Calculated properties

compound; symmetry; functional; remark; highest Γ-point phonon frequency [1/cm]
CoNiAg; P3m1, no. 156; EAM (force field); without LO-TO splitting; 256